Calculated properties

## gas-phase reaction TaCl(OiPr)4 → TaCl(OiPr)3 + OiPr
a collision-limit estimate on ωB97M(2)//PBE0-D3(BJ) results
remark: not checked against measurements
upper-limit estimate of log10(k∞ / s⁻¹) at T = 200 °C: -29.5
upper-limit estimate of log10(k∞ / s⁻¹) at T = 300 °C: -20.8
upper-limit estimate of log10(k∞ / s⁻¹) at T = 400 °C: -14.7

## aqueous cleavage of the Si-Si bond of SiH(NH2)2-SiH3 (a cluster model of silicon-rich nitride) by OH⁻, 3 added explicit waters, c(etchant) = 1 mol/L, along the associative path
ωB97M-V/SMD//B3LYP-D4 results
remark: this method missed its lab check
electronic energy of the post-reactive complex measured from the reactants at infinite separation: -162.8 kJ/mol

## MoSi₂ (moly disilicide) (I4/mmm), cleavage on the (110) plane, C11b-type structure, split across a 2.26 Å interlayer gap, exposing molybdenum and silicon on each face
DFT (r2SCAN) results
remark: not checked against measurements
work of cleavage into two relaxed (1×1) surfaces: 4.59 J/m2
unrelaxed cleavage energy (total for both faces): 4.74 J/m2
maximum traction under rigid separation: 35.8 GPa
displacement jump at peak traction: 0.53 Å
unrelaxed work of separation per bond broken: 0.87 eV

## amorphous phase of In-Ga-Zn-O with 3:1:1 cation stoichiometry, O atom (bonded to 2 In, 1 Ga and 1 Zn at 1.90 to 2.35 Å), defect-free, melt-quenched sample 2
DFT (r2SCAN) results
remark: such values missed their lab check; a learned potential made the glass
oxygen-17 quadrupolar coupling C_Q: 2.56 MHz
quadrupolar asymmetry: 0.87

## gas-phase reaction CoCp(chd) → Co(chd) + Cp, chd: 1,3-cyclohexadiene
CCSD(T)//PBE0-D3(BJ) results
remark: not checked against measurements; a ground state's spin is unsure; a large T1 diagnostic
bond dissociation enthalpy (BDE) at 298 K: 501.2 kJ/mol

## bare Mo(110) surface, bis(acetylacetonato)dioxomolybdenum adsorbed on a full inhibitor layer of (dimethylamino)trimethylsilane (bound by SiMe3(NMe2) → SiC5H14N* + ½ H2; 2.0 per nm²), supercell area of 1.54 nm²
r2SCAN+rVV10 results
remark: not checked against measurements; the inhibitors move aside, over an unknown barrier
adsorption energy of the intact molecule, negative when bound: -3.69 eV

## amorphous Si₃N₄ with 4.3 × 10¹⁴ F/cm² and 4.3 × 10¹⁴ NH/cm², reaction Mo(CO)6 → Mo(CO)5* + CO, in-plane cell area 1.16 nm², pressure of the gas 10 Pa
transition-state theory on optB88-vdW//r2SCAN+rVV10 results
remark: r2SCAN+rVV10 missed its lab check on sticking probabilities; its edge-sharing tetrahedra may be unusually reactive; one patch of a glass that a learned potential made; the slab has a lower form
Ea(from adsorbed state, 250 °C) in the Arrhenius rate law: 1.33 eV
common logarithm of the forward reaction rate coefficient (per second, from the adsorbed state) at 250 °C: 0.3
decadic logarithm of the reverse reaction rate constant, k in s⁻¹, at 250 °C: 5.9
lg of the reactive collision probability at the surface at 250 °C: -10.6

## IrSi (Pnma), (102) surface, outer planes as cut: Si/Ir/Si/Ir at depths of 0.0/0.1/0.4/1.0 Å, axes: 5.6 × 3.3 × 6.3 Å
optB88-vdW//rev-vdW-DF2 results
remark: not checked against measurements
γ_surf: 2.71 J/m2

## amorphous InGaZnO4 of low density (5.53 g/cm³), In atom (with a share of the trapped electrons; neighbours O at 2.07, 2.17, 2.25 and 2.40 Å; nearest metal In at 2.92 Å; 3.01 Å from the defect) at interstitial H (charge -1; as a hydroxyl; nearest metals In at 2.5 Å, In at 2.7 Å, Zn at 2.7 Å, In at 2.7 Å and In at 2.9 Å)
HSE06 on r2SCAN geometries results
remark: such values missed their lab check, which had only other elements; a learned potential made the glass; metals trap two of the electrons, and in HSE06 such forms are almost never as stable as charge +1; includes a lasting rearrangement of the glass
¹¹⁵In nuclear quadrupole coupling constant (C_Q): -194 MHz
quadrupolar asymmetry: 0.76

## clean Si(001)-(2×1) under −3.0% biaxial strain, reaction Sb (adatom) + Si (top layer) → Sb (top layer) + Si (adatom) (an adatom's exchange into the top layer), surface supercell of 2.22 nm²
transition-state theory on r2SCAN+rVV10 results
remark: not checked against measurements
log k (base 10, s⁻¹), 400 °C: 4.1
log k (base 10, s⁻¹), 600 °C: 6.2
log k (base 10, s⁻¹), 800 °C: 7.4
log k (base 10, s⁻¹), 1000 °C: 8.3

## aqueous [Ce(C₆H₅O₂)(H₂O)₇]²⁺ ion, capped square antiprismatic, doublet, ligand bound by 1 phenolic O and 1 phenolic OH, protonated at coordinated phenolic O; ligand, in any protonation state: catecholate
ωB97M-V/SMD//B3LYP-D4 with no outer waters results
Ce IAO atomic charge: 1.43 e
intrinsic atomic orbital charge on the catecholate ligand: -0.48 e
mean IAO partial charge on the H₂O ligands: 0.15 e
net atomic charge of the most positive H from IAO population analysis: 0.428 e
spin population ρs(Ce): 1.01

## F on O's site in amorphous Ga2O3, at an O site originally bonded to Ga at 1.86 Å, Ga at 1.86 Å, Ga at 1.89 Å, Fermi level at the conduction band minimum, against ½F2 and ½O2
DFT (r2SCAN) results
remark: a learned potential made the glass; not checked against measurements; one site in one model; may include the glass's own relaxation
E^f (q = +1): 0.44 eV
E^f (q = -1): 0.82 eV